{"compound": "vacuum-separated ZrO2 (001) slab containing 6 cation planes and constructed from the tetragonal structure (space group P42/nmc)", "system": "indexed on a 3.6 × 3.6 × 5.2 Å cell, with 1 × (O replaced by 2 Cl) on each face per 26 Å² cell", "method": "LDA on r²SCAN+rVV10 geometries", "remark": "not checked against measurements; the bare film is only metastable; it may have no barrier to the lower form; only metastable", "oxygen-to-chlorine substitution energy of the bare film per O replaced by 2 Cl (reactant HCl, byproduct H2O, negative if favorable) [eV]": -0.934}
{"compound": "a free-standing (100) film of 6 cation layers cut from antipolar orthorhombic (Pbca) Hf0.5Zr0.5O2", "system": "indexed on a 10.0 × 5.2 × 5.1 Å cell, Hf and Zr in alternate planes, with 3 H2O taken up on each face per 27 Å² cell", "method": "PBEsol on r²SCAN+rVV10 geometries", "remark": "the same calculation in r2SCAN+rVV10 missed its lab check; the bare film is only metastable", "ΔE per adsorbed H2O with respect to the clean film (negative when adsorption is favored) [eV]": -1.313}